Computed values

[HSE06 (relaxed in HSE06)] Cl on O's site in amorphous Ga-Zn oxide (Ga:Zn = 2:1), at an O site originally bonded to Ga at 1.85 Å, Ga at 2.03 Å, Zn at 2.12 Å, Zn at 2.15 Å (remark: a learned potential made the glass; not checked against measurements; one site in one model): charge-state transition level (+/−) under the CBM = -0.36 eV